Computed values

the Al2ZnMgAs2Te2 (001) surface (space group P-42_1m, no. 113) was studied in r2SCAN, where its ionization potential (IP) equals 5.37 eV.
Within HSE06+D3, CaIn2Te2Se2 (space group R-3m) is found to have a calculated bandgap energy of 1.75 eV.
Cs4Na3CaAsTe3 (space group C2/m) was studied in HSE06+D3, where its magnetization M equals 0.00 μB/atom.
Within r2SCAN, the (110) surface of NaScSi2O6 (space group C2/c) is found to have a r2SCAN energy change on adsorption of CH4 without dissociation of -0.18 eV.
Within r2SCAN+rVV10, ThLi2I6 (space group P-31m, no. 162) is found to have an E_f of -1.36 eV atom⁻¹.
NiMg2Nd (space group Cmcm, no. 63) (elements: metals) was studied in r2SCAN, where its ΔE for the lowest-energy site swap of two unlike atoms equals 1.26 eV.
Within r2SCAN, Pb4CuPd3Zr4 (space group P-43m, no. 215) is found to have an E_f of -0.50 eV atom⁻¹.
Within DD-r2SCANH, Al2CaC2 (space group P-3m1, no. 164) is found to have an offset of the lowest direct gap above the band gap computed with DD-r²SCANH of 1.16 eV.
The (001) surface of KYPt2 (space group P4/mmm) was studied in r2SCAN, where its WF equals 1.37 eV.
In2Ti3C2 (space group P-3m1, no. 164) was studied in r2SCAN, where its average volume per atom equals 15.0 Å3/atom.
The (114) surface of D023 MnPd3 (space group I4/mmm) was studied in r2SCAN, where its specific surface energy equals 1.51 J m-2.
MoCrGaO6 (space group P4_2nm, no. 102) was studied in r2SCAN+U, where its bulk modulus B0 equals 222 GPa.
Within r2SCAN, AuMo2Ti (space group P4/nmm, no. 129) is found to have a mass density of 11.29 g cm⁻³, an energy relative to competing phases of 2 meV atom⁻¹, a cohesive energy per atom of 5.09 eV atom⁻¹ and a Fermi-level density of states of 0.37 per eV per atom.
Within r2SCAN+rVV10, BeAlGe2AsTe (space group P3m1) is found to have an E_f of -0.28 eV atom⁻¹.
Within HSE06, Al2Ag2Te3S (space group C2, no. 5) is found to have a calculated min. direct gap of 2.16 eV and a calculated band gap with SOC of 2.03 eV.
Mn2Sb2O7 (space group Fd-3m) was studied in r2SCAN+U, where its E_f equals -1.80 eV atom⁻¹.
Within r2SCAN, AlFe7 (space group I4/mmm, no. 139) is found to have an average volume per atom of 11.9 Å3/atom.
Within derived from a search for surface states (r2SCAN), Ga4SrO7 (space group P6_3/m, no. 176) (remark: may differ on a face or cut of like energy) is found to have a surface-to-bulk band gap ratio (semilocal DFT) of 92 %.
Within r2SCAN, AgPd9Ir4Cr8Mg2 (space group P4/mmm, no. 123) is found to have a magnetization M of 0.00 μB/atom.
Within r2SCAN+rVV10, Sc6Sb2N5 (space group P6_3/mmc, no. 194) is found to have a magnetization M of 0.00 μB/atom.
Ta2NbS6 (space group C2/m) was studied in rev-vdW-DF2, where its E_f equals -1.11 eV atom⁻¹.
ScZnCsSe2S (space group Cmcm, no. 63) was studied in HSE06, where its calculated min. direct gap equals 2.80 eV and its calculated band gap with SOC equals 2.69 eV.
Within PBEsol, Al2Ca3Ge3O12 (space group Ia-3d, no. 230) is found to have a magnetization M of 0.00 μB/atom.
WMo3C2 (space group Pc) was studied in r2SCAN, where its bulk modulus B0 equals 319 GPa.